DFT results

We ran one-shot HSE06 on r2SCAN+rVV10 orbitals and geometries on a free-standing (-111) slab of monoclinic (P21/c) Hf0.5Zr0.5O2 with 2 cation layers (layered Hf/Zr ordering, 4 adsorbed H2O per face, 44 Å² surface cell) (remark: not checked against measurements; some molecules are loosely bound and turn easily; sensitive to the arrangement of H) and found that its ionisation potential shift relative to the clean slab (measured from the bulk valence band maximum, averaged over the two faces) is -1.57 eV.
We ran one-shot HSE06 on r2SCAN+rVV10 orbitals and geometries on a free-standing (-111) film of 5 cation layers cut from monoclinic (P21/c) ZrO2 (with 1 HF taken up on each face per 44 Å² cell) (remark: not checked against measurements; sensitive to the arrangement of H) and found that its ionisation potential shift relative to the clean slab (measured from the bulk valence band maximum, averaged over the two faces) is -0.41 eV.
We ran one-shot HSE06 on r2SCAN+rVV10 orbitals and geometries on a Pca2_1 HfO2 (101) slab in vacuum (8 cation layers) (polar axis ∥ c, 3 O_ads (peroxide)/36 Å² on each face) (remark: not checked against measurements; it may have no barrier to the lower form; only metastable) and found that its ionisation potential shift relative to the clean slab (measured from the bulk valence band maximum, averaged over the two faces) is 1.21 eV.
When an isolated Al2O3(001) slab of 6 cation layers built from the θ phase (C2/m) (2×1 slab with H2O adsorbed on both sides, 5 per 34 Å² on each, indexed to a 11.8 × 2.9 × 5.6 Å cell) is calculated with one-shot HSE06 on r2SCAN+rVV10 orbitals and geometries (remark: not checked against measurements; some molecules are loosely bound and turn easily; sensitive to the arrangement of H), the ionisation potential shift relative to the clean slab (measured from the bulk valence band maximum, averaged over the two faces) is -1.73 eV.